Q: What does rVV10 give for ZrTaSnS₆ (space group Cm, monoclinic)?
A: The density of states within about 0.2 eV of the Fermi energy is 0.275 states/eV per atom, the G_VRH is 22.87 GPa, the aggregate Young's modulus Y (VRH) is 56.80 GPa and the VRH Poisson's ratio is 0.242.

Task: estimate the LAK result for IrPtPdSi₃ (space group P4mm, tetragonal).
Answer: density of states within about 0.2 eV of the Fermi energy 0.537 states/eV per atom

Task: estimate the hybrid DFT (HSE06) result for FeIr₃ (space group P6₃/mmc, hexagonal) (in the WIr₃ lattice).
Answer: density of states within about 0.2 eV of the Fermi energy 0.624 states/eV per atom, spin polarization around the Fermi energy 7.38 % and max. atomic spin moment ms 3.623 μB

Task: estimate the optB86b-vdW result for Ni₃Fe (space group I4/mmm, tetragonal) (in the Ni₃Al lattice) (remark: doubtful: the average over energy may be far from the value at the Fermi level itself, and can even change the other way).
Answer: density of states within about 0.2 eV of the Fermi energy 1.043 states/eV per atom

Task: estimate the hybrid DFT (HSE06) result for Pt₇Co (space group Fm3̄m, cubic).
Answer: density of states within about 0.2 eV of the Fermi energy 0.510 states/eV per atom, spin polarization around the Fermi energy -13.00 % and max. atomic spin moment ms 2.518 μB

Task: estimate the DFT (r2SCAN) result for CoAgAu₅ (space group R3m, rhombohedral).
Answer: density of states within about 0.2 eV of the Fermi energy 0.371 states/eV per atom, spin polarization around the Fermi energy -28.73 % and max. atomic spin moment ms 1.994 μB

Q: What does DFT (PBEsol) give for Ba₄Pt₂AuZn (space group P6̄m2, hexagonal) ((112̄0) biaxial strain, ε∥ = +2.4%, ε⊥ = 0)?
A: The density of states within about 0.2 eV of the Fermi energy is 0.720 states/eV per atom.

Q: What does DFT (LDA) give for Sr₂NiAuAl₄ (space group Amm2, orthorhombic) (under biaxial strain of -3% in the (001) plane)?
A: The density of states within about 0.2 eV of the Fermi energy is 0.479 states/eV per atom.